Calculated properties

When the (11-20) surface of CdZn2S2Te (P3m1) (4.1 Å film) is calculated with HSE06, the mean nearest-neighbour distance is 2.353 Å, the extent of the slab's atomic coordinates along the surface normal is 2.833 Å and the minimum interatomic distance is 2.260 Å.